First-principles data

At the r2SCAN+U level, CoMgO7P2 (C2) shows a Co 3d orbital occupancy per atom of 7.2, a Co 3d-band center vs. VBM (occupied states) of -2.33 eV, a P 3p orbital occupancy per atom of 1.1, a P 3p-band center vs. VBM (occupied states) of -6.06 eV, an O 2p orbital occupancy per atom of 5.1 and an O 2p-band center vs. VBM (occupied states) of -3.51 eV.
At the r2SCAN with spin–orbit coupling level, Bi3O9TaTi (P21) shows a VB spin splitting of 7 meV, a conduction-electron spin splitting of 97 meV and a conduction-band spin-splitting constant α of 0.48 eV Å.